GeSi$_{11}$ in C2, shear strain of +1.5% between the [100] and [010] directions
functional: Tersoff (force field)
energy relative to the unstrained structure: 0.982 meV per atom
τ: 1.039 GPa

4H-zinc monosulfide, -0.8% biaxial strain parallel to (0001)
functional: PBEsol
energy relative to the unstrained structure: 1.398 meV per atom
average in-plane stress (σ$_{xx}$ + σ$_{yy}$)/2 (tensile > 0): -1.279 GPa

Al$_2$CS in R3m, under uniaxial strain of -1% in the [1$\bar{1}$00] direction
functional: PET-OMAD-S (machine-learned potential)
energy relative to the unstrained structure: 0.870 meV per atom
uniaxial stress (tension positive): -1.798 GPa

X1-lutetium monosilicate, -1.5% biaxial strain parallel to (001)
functional: PBE
remark: doubtful
energy relative to the unstrained structure: 5.739 meV per atom

ordered InSe$_{0.75}$S$_{0.25}$ in P3m1, +2% equibiaxial strain in (0001), other strain components zero
functional: LDA
energy relative to the unstrained structure: 6.442 meV per atom
average in-plane stress (σ$_{xx}$ + σ$_{yy}$)/2 (tensile > 0): 1.781 GPa

Bi$_3$SbTe$_6$, two-dimensional (2D) nanosheet, in-plane ε$_{xx}$ = ε$_{yy}$ = +0.8%
functional: r2SCAN
energy relative to the unstrained structure: 0.941 meV per atom
average in-plane stress σ$_{2D}$ (+ tensile, − compressive): 0.579 N/m

ScAlNb$_2$O$_8$ in C222, +3.6% equibiaxial strain in (010), other strain components zero
functional: PBEsol
energy relative to the unstrained structure: 41.79 meV per atom
average in-plane stress (σ$_{xx}$ + σ$_{yy}$)/2 (tensile > 0): 14.20 GPa

ordered AlP$_{0.5}$As$_{0.5}$ in R3m, +4.5% biaxial strain parallel to (0001)
functional: PBEsol
energy relative to the unstrained structure: 43.17 meV per atom
average in-plane stress (σ$_{xx}$ + σ$_{yy}$)/2 (tensile > 0): 6.692 GPa